Relaxed structures from a DFT study of the recoil ejection of O from the surface of initially bare Al(110), then modified (added O: 17.8 per nm²)

They can include metastable forms, forms that only their symmetry keeps from distorting, and reference structures, such as a clean host or a free molecule. Many lattices were held, and may come from another functional. Learned potentials proposed many of the starting structures, and made any amorphous part.

A slab (64 Al and 16 O atoms), relaxed in r2SCAN with the first 24 atoms held:
80
Lattice="11.281 0 0 0 7.9769 0 0 0 26.6" pbc="T T F"
Al 1.41 1.994 2
Al 4.23 1.994 2
Al 7.051 1.994 2
Al 9.871 1.994 2
Al 1.41 5.983 2
Al 4.23 5.983 2
Al 7.051 5.983 2
Al 9.871 5.983 2
Al 0 0 3.41
Al 2.82 0 3.41
Al 5.641 0 3.41
Al 8.461 0 3.41
Al 0 3.988 3.41
Al 2.82 3.988 3.41
Al 5.641 3.988 3.41
Al 8.461 3.988 3.41
Al 1.41 1.994 4.82
Al 4.23 1.994 4.82
Al 7.051 1.994 4.82
Al 9.871 1.994 4.82
Al 1.41 5.983 4.82
Al 4.23 5.983 4.82
Al 7.051 5.983 4.82
Al 9.871 5.983 4.82
Al 2.81 3.961 6.249
Al 5.642 3.98 6.249
Al 8.469 3.981 6.248
Al 8.475 7.968 6.249
Al 2.815 0.015 6.278
Al 5.651 0.004 6.253
Al 11.272 3.999 6.251
Al 11.266 7.973 6.265
Al 4.247 1.994 7.738
Al 7.054 1.961 7.718
Al 9.884 1.972 7.692
Al 1.419 5.991 7.681
Al 4.196 5.983 7.72
Al 7.074 5.979 7.697
Al 1.406 2.002 7.773
Al 9.782 6.009 7.92
Al 5.674 7.943 9.037
Al 8.438 3.833 9.136
Al 2.849 3.998 9.105
Al 5.648 3.982 9.065
Al 11.268 4.007 9.051
Al 11.276 7.969 9.076
Al 2.846 0.193 9.341
Al 8.458 0.231 9.364
Al 1.441 5.94 10.408
Al 7.085 5.941 10.397
Al 4.283 5.917 10.517
O 2.977 0.972 10.988
Al 9.807 5.476 10.968
Al 3.12 2.71 11.349
Al 8.869 2.769 11.548
Al 8.744 0.05 12.045
O 9.854 4.119 12.19
O 9.926 1.454 12.346
O 9.961 6.753 12.337
Al 3.073 7.754 12.298
O 4.548 2.762 12.418
O 1.643 2.886 12.385
O 7.386 2.756 12.548
Al 0.439 6.641 12.696
Al 5.896 6.754 12.73
Al 0.336 1.737 12.936
O 7.155 0.119 12.953
O 4.676 0.113 13.114
O 1.278 0.2 13.085
Al 5.935 1.604 13.073
O 5.918 5.183 13.662
Al 4.637 3.87 13.844
Al 1.527 3.946 13.856
Al 10.195 4.238 13.941
O 0.381 5.337 13.901
Al 7.204 3.876 13.967
O 0.084 2.888 14.293
O 3.09 4.258 14.421
O 5.888 2.759 14.533
O 8.673 4.343 14.684
